Calculated properties

compound & space group & system & theory & typical nearest-neighbor distance d(Mo–Mo) [Å] & typical distance d(Mo–Ir) to the closest Ir atom [Å] & typical nearest-neighbor distance d(Ir–Ir) [Å] \\
\hline
Ir & Fm$\bar{3}$m, cubic & randomly distributed Mo_Ir substitutional defects, 12.0 per 100 lattice sites & GGA-PBEsol & 2.81 & 2.67 & 2.69 \\